[WC] TaRuRhCo in Pmmm, at 5 GPa: calculated band gap = 0.00 eV